First-principles data

Calculations on BaAl$_{2}$AgGe [I4mm] with BEEF-vdW yield a DOS near E$_{F}$ (about ±0.2 eV) of 0.266 states/eV per atom.
Calculations on ordered Mg$_{0.2}$Hg$_{0.2}$Zn$_{0.6}$Se [R3m] with r2SCAN meta-GGA yield a hole eff. mass (directional harmonic avg.) of 0.332 m₀.
Calculations on antiperovskite Sr3SnO [Pm-3m] (+2.4% biaxial strain in the (001) plane, other dimensions held) with MACE-MPA-0 (machine-learned potential) (remark: without LO-TO splitting) yield a maximum zone-center phonon frequency (no LO-TO splitting) of 223 1/cm.
With GGA-PBEsol, we obtain for BeCu$_{2}$SnSeS$_{3}$ [P1] a hole eff. mass (directional harmonic avg.) of 0.271 m₀, a G$_{VRH}$ of 34.58 GPa, an aggregate Young's modulus Y (VRH) of 90.80 GPa, a highest zone-center phonon frequency of the computed cell of 518.0 1/cm, a ΔE$_{mix}$ vs. I$\bar{4}$ BeCu$_{2}$SnSe$_{4}$ and I$\bar{4}$ BeCu$_{2}$SnS$_{4}$ of 3.597 meV per atom and a Poisson's ratio (Voigt–Reuss–Hill average) of 0.313.
With GGA-PBEsol, we obtain for CsRb$_{2}$InBr$_{2}$Cl$_{2}$ [P2/m] a volume of 38 A^3/atom.
Calculations on GeAl$_{2}$ZrO$_{6}$ [P$\bar{3}$m1] with HSE06 hybrid DFT (remark: doubtful: it includes the strain energy of another functional's geometry) yield a formation enthalpy of -2.6 eV per atom.
With PET-OMat-S (machine-learned potential), we obtain for La$_{3}$Bi$_{6}$SbAs$_{2}$ [C2/m] (remark: doubtful: it relaxed to a cell whose proportions differ from the given one's by over 8%) a volume of 30 A^3/atom.
Calculations on PdMn$_{7}$ [Fm$\bar{3}$m] (biaxially strained by -3% in the (001) plane) with GGA-PBEsol (remark: doubtful) yield a ρ of 9.418 g/cm3, a mean nearest-neighbour distance of 2.420 Å, a shortest bond length from Pd to its first coordination sphere of 2.420 Å, a d$_{max}$ from Pd to its first coordination shell of 2.518 Å and a strain component in the direction normal to (001) of 4.712 %.
Calculations on GeC [Iba2] with r2SCAN meta-GGA yield a volume of 12 A^3/atom.
With revTPSS, we obtain for HfSnSe$_{4}$ [P$\bar{1}$] a calculated energy gap of 0.0 eV.
With HLE17, we obtain for ordered Cs$_{0.25}$K$_{0.75}$Cl [Cmmm] (biaxially strained by +3% in the (010) plane) a calculated energy gap of 6.4 eV.
Calculations on CoAl$_{3}$ [P4/mmm] with GGA-PBEsol yield a volume of 14 A^3/atom.